transition-state theory with Eckart tunneling on PBE0-D3(BJ)//ωB97X-D3(BJ) gives the gas-phase protolysis InCp + HCOOH → In(HCOO) + CpH (remark: the same calculation in ωB97M-V missed its lab check on rates) a log10 rate constant (cm3 molecule-1 s-1, 100 °C, high-P limit) of -18.7, a log10 rate constant (cm3 molecule-1 s-1, 200 °C, high-P limit) of -17.7, a log10 rate constant (cm3 molecule-1 s-1, 300 °C, high-P limit) of -17.1 and a log10 rate constant (cm3 molecule-1 s-1, 400 °C, high-P limit) of -16.5. r2SCAN+rVV10//rev-vdW-DF2 gives the reaction HCl* + O* → OH* + Cl* on Al-terminated θ-CuAl2(001) precovered with 13.7 O per nm² (1.46 nm² cell) (remark: the same calculation in rev-vdW-DF2 missed its lab check on clean surfaces' barriers; the surface itself rearranges; the layer rearranges into a lower form than its reference; the layer has a lower arrangement that the search missed; the layer rearranges into a higher form than its reference, and a lower one may exist; may include a further rebuilding of the surface; the path may rise further; only an estimate, as no saddle converged) a reverse activation barrier from the separately adsorbed products of 2.41 eV. HSE06 ΔSCF on r2SCAN+rVV10 geometries gives an F atom (in CF2; bonded to C; one of 2 alike) of reacted CF2 (inserted into a surface Ge-Si bond) on H/Si₀.₅Ge₀.₅(100)-(2×1) with two H per dimer, one on each atom (coverage 0.82 per nm²) (remark: one random arrangement of the alloy; other products may be lower) a F 1s core ionization energy (relative to the vacuum level of the surface with no adsorbate, calibrated using one experimental peak) of 690.65 eV. r2SCAN gives zinc-blende Al₀.₇₅Sc₀.₂₅N doped with 12.5% Zn on the cation sublattice and compensated by 4.17% vacancies on the N sublattice (stress-free, one quasi-random Al30Sc12Zn6N46 cell) (remark: not checked against measurements) a total energy difference with respect to the wurtzite phase of 69.9 meV per formula unit. CCSD(T)//PBE0-D3(BJ) predicts that the gas-phase reaction WCl(NH2)5 → W(NH2)5 + Cl has a bond-breaking enthalpy at 298 K of 266.7 kJ/mol. transition-state theory on HSE06-D3(BJ)//r2SCAN+rVV10 gives the reaction Si-H* + Ge2H6 → Si-GeH2(GeH3)* + H2 on Si(100)-(2×1), with one H on each dimer atom (1.18 nm² cell, gas at 10 Pa) (remark: r2SCAN+rVV10 missed its lab check on sticking probabilities; an upper limit; with estimated vibrations) a log10 of the site-normalised net rate (s⁻¹) at 150 °C, parallel reactions not considered of -21.1, a log10 of the site-normalised net rate (s⁻¹) at 250 °C, parallel reactions not considered of -16.9, a log10 of the site-normalised net rate (s⁻¹) at 350 °C, parallel reactions not considered of -14.0 and a log10 of the site-normalised net rate (s⁻¹) at 450 °C, parallel reactions not considered of -11.8. HISS predicts that Tc on Hf's site in monoclinic HfO2 [P21/c] (net spin 1 μB at charge -4 and 0 μB at charge -5) (remark: one charge is never the lowest (negative U); the host also self-traps holes; such values missed their lab check) has a 0 K emission peak width (FWHM) for capture of a VBM hole by the -5 charge state of 0.50 eV. optB88-vdW//rev-vdW-DF2 gives W(110) with adsorbed CH₃CH₂OH (remark: the same calculation in rev-vdW-DF2 missed its lab check) an E_ads (negative if bound) of -1.01 eV and an E_form (ref. CH₄(g), H₂O(g), H₂(g)) of 0.64 eV. a collision-limit estimate on CCSD(T)//PBE0-D3(BJ) predicts that the gas-phase reaction SbH2(tBu) → SbH2 + tBu (remark: not checked against measurements) has a common logarithm of an upper bound on the high-pressure-limit rate constant in s⁻¹ at 200 °C of -4.3, a common logarithm of an upper bound on the high-pressure-limit rate constant in s⁻¹ at 300 °C of -0.3 and a common logarithm of an upper bound on the high-pressure-limit rate constant in s⁻¹ at 400 °C of 2.6. PBE0-D3(BJ)/SMD//B3LYP-D4 with no outer waters gives the aqueous speciation reaction [RuF₂(OH)₂(H₂O)₂] + HF = [RuF₃(OH)(H₂O)₂] + H₂O (remark: not checked against measurements, and ωB97M-V/SMD's mean absolute error on binding constants is 8.1 log units) a common logarithm of the reaction equilibrium constant at 25 °C of 2.9. rev-vdW-DF2 gives Ru(0001) with adsorbed CI a total net Bader charge summed over the adsorbate atoms of -0.56 e, an adsorption-induced work function change at a coverage of one adsorbate per 1.02 nm² of -0.14 eV and a highest harmonic vibrational frequency of the adsorbate of 645 cm^-1. scalar-relativistic LDA gives an isolated pair of neutral Cu atoms (lowest electronic state found, head-on collision, by centre-of-mass energy) (remark: not checked against measurements) a closest-approach distance at 1000 eV of 0.536 Å and a closest-approach distance at 3000 eV of 0.3828 Å. PBE0-D3(BJ)//ωB97X-D3(BJ) gives the gas-phase dissociative electron attachment e⁻ + AlMe2(vinyl) → AlMe2 + C2H3⁻ (remark: not checked against measurements) a reaction threshold energy from thermochemistry at 0 K of 3.22 eV. r2SCAN on r2SCAN+rVV10 geometries predicts that the reaction Si-N + H2S → Si-SH + H-N of one molecule with one Si-N bond in Si₄₄N₆₂H₂₆ supercell representing amorphous SiN:H with 20 at% H (at one 1.79 Å bond picked for a low transition state, with the attacked Si bonded to 1 H and 3 N, and the leaving N to 1 H and 2 Si at angles of 119° and 126° to the bond) (remark: the same calculation in r2SCAN+rVV10 missed its lab check on reaction energies; the glass is a bond-switching model; includes a lasting rearrangement of the glass) has an E(product) − E(empty glass) − E(free molecule) of -0.08 eV. r2SCAN+rVV10 predicts that zinc blende Ga0.75Sc0.25N with Lu on 16.7% of the cation sites (stress-free, one quasi-random Ga28Sc12Lu8N48 cell) (remark: the same calculation in HSE06 missed its lab check) has a calculated Eg (counting any defect levels) of 2.7 eV. r2SCAN+rVV10 predicts that the reaction O-H* + O-SiCl3* → (O)2SiCl2* + HCl (later ligand exchange; following O-H* + SiCl4 → O-SiCl3* + HCl; the grafted Si is bonded to one O of the surface) on a-InGaZnO₄ with 6.9 OH/nm² (1.16 nm² cell) (remark: not checked against measurements; may be largely strain; one patch of a glass that a learned potential made) has a ΔE_rxn (separated products) of 0.15 eV, a surface reaction energy excluding product desorption of -0.32 eV and an E_des (product) of 0.47 eV. PBEsol gives the band of the O-H stretch of hydrogen-bonded OH bonded to two Al (the lower in wavenumber of 2 such; one mode per cell) at the reacting site after the step O-H* + O-MoF5* → (O)2MoF4* + HF (earlier: MoF6 binds at O-H and loses F as HF) on hydroxylated α-Al2O3(0001), with 15.3 bridging OH per nm² (1.4 nm² cell) (remark: such values missed their lab check in r2SCAN+rVV10; the product may have lower forms) a harmonic vibrational wavenumber ν̃ of 3354 cm^-1. r2SCAN gives the F dopant at the O site of amorphous In-Ga-O with cation ratio In:Ga = 1:5 (at an O site originally bonded to Ga at 1.87 Å, Ga at 1.91 Å, Ga at 1.92 Å) (remark: a learned potential made the glass; not checked against measurements; one site in one model; in a larger cell the conduction band may take its electrons; includes a lasting rearrangement of the glass) an E_CBM - E(1+/1-) of -0.99 eV. PBEsol on HSE06 geometries predicts that Li at an interstitial site in alpha-quartz SiO₂ [P3₂21] (charge 0, spin 1/2, about C1 symmetry, nucleus: Li with 4 O at 1.82 to 2.03 Å and 1 Si at 2.58 Å, part of the defect, 2.68 Å from the atom with the most spin) (remark: this charge is never the stable one; its structure isn't quite that of the measured centre) has an isotropic hyperfine constant a(⁷Li) of 4.26 MHz, an anisotropic ⁷Li hyperfine constant b (A∥ = a + 2b) of 0.76 MHz, a nuclear quadrupole coupling constant of lithium-7 of -0.12 MHz and a Voronoi spin population of the atom of 0.008 electrons. LDA gives Al₀.₇₅Sc₀.₂₅N, layered hexagonal, buckling suppressed by constraint, cation-site dopants Ca (2.08%) and Zr (2.08%) (stress-free, one quasi-random Al34Sc12ZrCaN48 cell) (remark: not checked against measurements) a cell length a of 3.397 Å and a cell parameter c of 4.237 Å. a mean-field microkinetic model on rev-vdW-DF2 (worse than guessing on published processes) gives the thermal ALD cycle IrF₆ / purge / CH₃OH / purge for Ir on Ir(111) (doses: 10 Pa for 2 s then 100 Pa for 10 s, with 5 s purges) (remark: this model missed its lab check; whether it grows is reversed if a metal atom can join or leave the film with one halogen; no growth of Ir; that may be false, as this functional puts deposition too far uphill) a net Ir deposition per ALD cycle at 100 °C of 0.00 atoms/nm² and a net Ir deposition per ALD cycle at 200 °C of 0.00 atoms/nm². HSE06 on r2SCAN geometries gives an O atom (bonded to 1 In and 2 Ga; 3.36 Å from the defect) at interstitial H (charge -1; as a hydroxyl; nearest metals Zn at 2.5 Å, In at 2.7 Å, Ga at 2.8 Å, In at 2.8 Å and In at 3.0 Å) in amorphous In-Ga-Zn oxide (In:Ga:Zn = 1:3:2) (remark: such values missed their lab check; a learned potential made the glass; metals trap two of the electrons, and in HSE06 such forms are almost never as stable as charge +1; includes a lasting rearrangement of the glass) a nuclear quadrupole coupling constant C_Q of ¹⁷O of 4.70 MHz. HISS gives an O-on-C substitution in 4H-SiC (on the hexagonal site of C, net spin 0 μB at charge +2 and 1 μB at charge +1) (remark: other motions may carry the capture; the carrier moves to other atoms on the way, and a lower barrier may exist; such barriers missed their lab check, and real ones can be far lower) a nonradiative electron capture barrier in the Marcus approximation, charge state +2 before capture of 0.09 eV. PBE0-D3(BJ)/SMD//B3LYP-D4 predicts that the aqueous YF₂(H₂O)-OY(OH)₂(H₂O) + HF + H₃O⁺ reaction (Y–O cleavage, Y₂O₃ cluster model) (3 further explicit waters, etchant at 1 mol/L, its parts already together, a path on which the metal first binds the new group) (remark: this method missed its lab check; the metal has fewer neighbors than in many solids, so may react far more easily than its film; the metal may hold too few waters; ωB97M-V's barriers on metals are below measured ones; forms with a further bridge, which can be much lower, were left out) has a Gibbs free energy barrier at 25 °C (largest rise from the reactants or any preceding minimum) of 31.8 kJ/mol and a log10 of the Eyring rate constant per bond (s⁻¹) at 25 °C and 1 M preassociated etchant of 7.2. rev-vdW-DF2 predicts that the reaction H₂* + F* → HF* + H* on Rh(111) (remark: this method missed its lab check) has an energy barrier measured from the isolated adsorbed reactants of 0.19 eV. PBEsol on r2SCAN geometries predicts that P on Ti's site in amorphous Ti42C17N41 (mean over sites) (remark: not checked against measurements; a learned potential made the glass) has a substitution energy with bulk P and bulk Ti as reference states of 3.64 eV. r2SCAN predicts that a Ga atom (bonded to 5 O at 1.83 to 2.25 Å) in amorphous In-Ga-Zn oxide (In:Ga:Zn = 1:2:1) (defect-free, quenched sample 3) (remark: such values missed their lab check; a learned potential made the glass) has a nuclear quadrupole coupling constant C_Q of ⁷¹Ga of -25.6 MHz and a η (EFG) of 0.83. r2SCAN+rVV10 gives the 180° domain wall parallel to (213̄0) in Al₀.₉₁₇Sc₀.₀₈₃N (wurtzite, P6_3mc) (an IDB* with a kink every 2½ cells, whose step moves those kinks, one random arrangement of 216 sites) (remark: not checked against measurements) a DW energy of 259 mJ/m². r2SCAN on r2SCAN+rVV10 geometries gives one NH3 molecule in low-k organosilicate glass (SiCOH) with a 2:3 CH3:Si ratio (Si₂₇C₁₈O₄₅H₅₄ supercell) (at one cell's bottleneck, centred 2.18 Å from the nearest atom of the undisturbed glass, closest contact H to H 2.12 Å) (remark: not checked against measurements; the glass is a bond-switching model) a permeation barrier (highest point on the lowest-barrier path through the glass, relative to the free gas) of -0.01 eV and a diffusion activation energy ED (maximum along the most favourable pathway through the glass, measured from the most stable site) of 0.18 eV. PBE0-D3(BJ)//ωB97X-D3(BJ) gives ion-pair production in the gas phase (e + InF(OH)₂ → In(OH)₂⁺ + F⁻ + e) (remark: not checked against measurements) a reaction threshold energy from thermochemistry at 0 K of 8.91 eV. r2SCAN-D4/SMD//B3LYP-D4 gives Si-Si bond oxidation in an aqueous medium with HO₂⁻ as the oxidant (silicon represented by a Si(OH)₃-SiH₂OH cluster) (3 further explicit waters, etchant at 1 mol/L, multistep oxidation) (remark: this method missed its lab check; rough, as its top isn't a saddle) a Gibbs free energy barrier at 25 °C (largest rise from the reactants or any preceding minimum) of 30.1 kJ/mol and a log10 of the pseudo-first-order Eyring rate constant per bond in s⁻¹ at 25 °C and 1 mol/L etchant of 7.5. HSE06 predicts that F on O's site next to a vacancy of Zn in wurtzite ZnO [P63mc] (charge 0, spin 1/2, about C1 symmetry, nucleus: O with 4 Zn at 1.95 to 1.99 Å, 3.01 Å from the atom with the most spin) has a net p-electron spin within the atom's projector augmented-wave sphere of 0.030 electrons.